Computed values

DFT-r2SCAN gives a Si dangling bond with three N back-bonds where As replaces the Si, near the Si3N4/GaN interface on the polar faces (1.0 Å into the amorphous Si3N4 from interface 2, the N face, (000-1), of GaN against Si3N4) (remark: one site in one model; one charge is only metastable; the same calculation in HSE06 missed its lab check) an energy of the 0/-1 transition level relative to the valence-band edge of GaN of 2.69 eV. DFT-r2SCAN predicts that an O vacancy decorated with 2 H atoms in the interfacial region of SiO2 on GaN(1-100) (0.7 Å into the amorphous SiO2 from interface 1) (remark: one site in one model; a metastable level in HSE06; the same calculation in HSE06 missed its lab check) has an energy of the +1/0 transition level relative to the valence-band edge of GaN of 1.29 eV. DFT-r2SCAN gives interstitial O near the interface of Al2O3 on GaN(0001) (3.8 Å into the amorphous Al2O3 from interface 1, the Ga face, (0001), of GaN against Al2O3, bonded to 2 Al + 1 O at charge 0, bonded to 3 Al at charge -2) (remark: one site in one model; a metastable level in HSE06; the same calculation in HSE06 missed its lab check) an energy of the 0/-1 transition level relative to the valence-band edge of GaN of 0.57 eV and an energy of the -1/-2 transition level relative to the valence-band edge of GaN of 0.31 eV. DFT-HSE06 predicts that interstitial H near the interface of pseudomorphic Al0.5Ga0.5N on GaN(0001) (2.4 Å into the Al0.5Ga0.5N from interface 1, the Ga face, (0001), of GaN against Al0.5Ga0.5N, bonded to 1 N at charge +1, bonded to 1 Al + 2 Ga at charge -1) (remark: one site in one model; this method missed its lab check) has an energy of the +1/-1 transition level relative to the valence-band edge of GaN of 2.71 eV, an E_C − E_t (+1/-1, GaN) of 0.50 eV, an energy of the +1/-1 transition level relative to the valence-band edge of Al0.5Ga0.5N of 3.01 eV and an E_C − E_t (+1/-1, Al0.5Ga0.5N) of 1.14 eV. DFT-HSE06 gives a near-interface V_O–H defect in the HfO2/GaN(0001) stack (0.8 Å into the amorphous HfO2 from interface 1, the Ga face, (0001), of GaN against HfO2) (remark: one site in one model; one charge is only metastable; the glass itself may hold the carrier; includes a wider rearrangement of the stack; this method missed its lab check) an energy of the +1/-1 transition level relative to the valence-band edge of GaN of 3.60 eV.